1. corundum V2O3 in R-3c, at 2 GPa: BLYP maximum atom-resolved spin moment 1.035 Bohr magnetons [lab value: V2O3 (R-3c) at ambient pressure: ordered moment = 1.2 μB (for V)]
2. indium gallium selenide In₃GaSe₄ in #156, +1% uniaxial strain along [0001]: r²SCAN+D3(BJ) harmonic mean of the directional hole effective masses 0.233 m₀